First-principles data

formula & space group & case & theory & displacement of P from the ideal lattice site [Å] \\
\hline
molybdenum & Im$\bar{3}$m, #229 & interstitial oxygen atom paired with a substitutional phosphorus atom on the molybdenum site, pair at 2.81 Å in a cell of 108 lattice sites, no bridging host atoms, 5 Mo in the first shell of O & DFT-r2SCAN & 0.36 \\